Q: What does PBE+D3(BJ) give for Bi2Sb2As3Br3 (Cm) (-2.4% uniaxial strain along [010])?
A: The lattice parameter along the a axis is 15.38 Å, the b-axis lattice constant is 3.956 Å, the c lattice constant is 9.236 Å, the crystal density is 6.656 g/cm^3, the average distance from each atom to its closest neighbor is 2.748 Å and the distance from bismuth to the closest atom in its first coordination shell is 2.778 Å.

Task: estimate the PBE+D3(BJ) result for AgAu5AlSn (R3m) (on the lattice of AgCu5AlSn).
Answer: D(E) averaged from about 0.2 eV below to about 0.2 eV above E_F 0.237 states/eV per atom

Task: estimate the PBE+D3(BJ) result for Nb2S2SeTe (P3m1).
Answer: volume 20.7 Å³/atom

Task: estimate the AM05 result for Ru2NF2Cl (Pmmm) (remark: doubtful: it includes the strain energy of another functional's geometry).
Answer: E_f -0.50 eV/atom

Task: estimate the GGA-PBEsol result for CrTiNbN3 (P3m1) (-2% biaxial strain in the (11-20) plane).
Answer: ε_zz (z normal to the (11-20) plane) 1.477 %

Q: What does PET-OMat-S (machine-learned potential) give for PdNi4Si10 (Immm) (remark: without LO-TO splitting)?
A: The highest Γ-point phonon frequency is 394 cm^-1.

Task: estimate the AM05 result for CuFeRh2F12 (P-1) (remark: doubtful: it includes the strain energy of another functional's geometry).
Answer: E_f -1.66 eV/atom

Task: estimate the PET-MAD-S 1.6 (machine-learned potential) result for Be2Cd2SeTe3 (R3m).
Answer: G_VRH 22.95 GPa, Young's modulus E in the Hill approximation 59.30 GPa, elastic modulus C11 76.40 GPa, elastic modulus C12 28.78 GPa, elastic modulus C13 28.82 GPa and elastic modulus C33 105.5 GPa

Task: estimate the SCAN result for CrRuO3 (R3c) (remark: not the ground state).
Answer: average electron effective mass 1.78 m_0

Task: estimate the GGA-PBE result for an ultrathin sheet of gold(I) chloride (-0.5% biaxial strain in its plane) (remark: doubtful).
Answer: average distance from each atom to its closest neighbor 2.367 Å, geometric thickness (center to center of the outermost atoms) 3.617 Å, distance from chlorine to the closest atom in its first coordination shell 2.367 Å and first-shell Cl bond distance (max.) 2.367 Å

Task: estimate the GGA-PBE result for PbSnSTe (Pmmn) (+2.4% uniaxial strain along [001], other dimensions held).
Answer: longitudinal stress in uniaxial tension (+) or compression (−) 1.377 GPa

Task: estimate the LDA result for TiAg (P4/nmm).
Answer: N(E_F) 0.581 states/eV per atom and mean Fermi speed 3.943 10⁵ m/s

Q: What does rSCAN give for HfCrCN (P3m1) (remark: doubtful: it includes the strain energy of another functional's geometry)?
A: The E_f is -0.46 eV/atom.

Task: estimate the GGA-PBE result for ordered Ge0.375Si0.625 (Amm2).
Answer: average electron effective mass 0.34 m_0

Q: What does PBE+U give for Fe4GeO8 (P-1)?
A: The lattice parameter along the a axis is 3.070 Å, the b-axis lattice constant is 6.494 Å and the c lattice constant is 8.067 Å.

Q: What does MACE-MPA-0 (machine-learned potential) give for BaIn2SbP (P6_3mc)?
A: The elastic modulus C44 is 22.66 GPa, the Poisson's ratio (Hill) is 0.281, the v_L (polycrystal) is 3.472 km/s, the shear sound speed (polycrystalline) is 1.916 km/s and the θ_D from elastic constants is 198.3 K.